Calculated properties

A Cl atom (bonded to Hf; Cl-Hf 2.34 Å; one of 2 alike) of intact adsorbed HfCl4 on amorphous SiO2 with surface densities of 2.1 OSi(CH3)3 and 2.1 OH per nm² (coverage 0.69 per nm²) was studied in PBEsol ΔSCF on r²SCAN+rVV10 geometries (remark: its lab check passed, but had no case like this; one small patch, and a learned potential made the glass; the surface is metastable, as it has a lower form), where its BE(Cl 2p3/2) relative to E_vac of the surface prior to adsorption (single-line experimental calibration) equals 203.62 eV. Within r²SCAN molecular dynamics, the recoil ejection of F from the surface of fluorinated monoclinic HfO2(001), with 7.6 bridging F per nm² (kick 50° from the outward normal at a random open azimuth to the F atom, which has 2 F-Hf bonds to the surface and is outermost, 1.06 nm² cell at 0 K, one trajectory after a recoil of 13.85 eV) is found to have a ΔE_pot at 6.95 fs of 1.47 eV, a ΔE_pot at 14.51 fs of 3.63 eV, a ΔE_pot at 22.83 fs of 4.87 eV, a ΔE_pot at 32.76 fs of 5.69 eV, a ΔE_pot at 43.23 fs of 6.37 eV and a ΔE_pot at 54.14 fs of 6.84 eV. a bilayer of WSiGeN4 (N-Si-N-W-N-Ge-N from the bottom) on MoSi2N4 in AbBcBbA BaAcAaB stacking (sites lettered from the bottom, anions in capitals, strained to a common lattice) was studied in r²SCAN+rVV10 (remark: not checked against measurements), where its valence-band maximum (VBM) at Γ vs. vacuum above the slab equals -5.684 eV, its layer-projected weight of the valence band maximum (VBM) on layer 1 from the bottom equals 4 %, its layer-projected weight of the valence band maximum (VBM) on layer 2 from the bottom equals 96 %, its conduction band edge at K with respect to the vacuum level above the slab equals -4.236 eV, its CBM weight on layer 1 from the bottom equals 100 % and its CBM weight on layer 2 from the bottom equals 0.00 %. Within optB88-vdW//rev-vdW-DF2, adsorbed HCOOH splitting into adsorbed HCO and OH on Ru(10-15) predosed with 1.8 (EtCp) per nm² (1.69 nm² cell) (remark: the same calculation in rev-vdW-DF2 missed its lab check on clean surfaces' barriers; the clean surface's cell may differ in width) is found to have a coverage-induced shift of the transition-state energy from its clean-surface value, both relative to the gas phase of 0.01 eV.